Simulation summary

GaAs/InGaP (81.25% In) interface grown on GaAs0.75Sb0.25(001); HSE06 + SOC; electron barrier from GaAs into In0.8125Ga0.1875P 0.036 eV; hole barrier from GaAs into In0.8125Ga0.1875P 0.491 eV; theoretical Eg(GaAs) 1.011 eV; theoretical Eg(In0.8125Ga0.1875P) 1.538 eV
monoclinic V2O5(001) with an orthorhombic InS(101) overlayer; r2SCAN+rVV10; work of separation 0.33 J/m²; minimum atom–atom distance between film and substrate 2.43 Å; interface dipole Δ -1.52 eV
cubic ScS(100)/monoclinic Al2O3(100) stack; r2SCAN+rVV10 with HSE06 band edges (remark: this method failed a lab check: a barrier's change between two metals on one substrate); n-type Schottky barrier height 1.30 eV; p-type Schottky barrier height 5.34 eV
cubic Li2S(111) with a CsCl-type TmTl(111) overlayer; r2SCAN+rVV10; minimum atom–atom distance between film and substrate 2.77 Å; interface dipole Δ 1.87 eV
γ-Li3PO4(100) with a TaN(10-10) (P-62m) overlayer; r2SCAN+rVV10; minimum atom–atom distance between film and substrate 2.01 Å; interface dipole Δ 1.75 eV
NaNb0.5Sb0.5O3/BiAlO3 interface grown on NaNb0.5Sb0.5O3(001); a dielectric-dependent hybrid + SOC (remark: this method failed a lab check: barrier for electrons); electron barrier from NaNb0.5Sb0.5O3 into BiAlO3 -1.066 eV
2D heterostructure ZrNBr/BiClTe; r2SCAN+rVV10 with HSE06 band edges (remark: this method failed a lab check: barrier for holes); hole barrier from BiClTe into ZrNBr 1.063 eV
tetragonal BaO2(110) with a cubic Laves phase YNi2(111) overlayer; r2SCAN+rVV10 (remark: this method failed a lab check: work of separation); work of separation 4.14 J/m²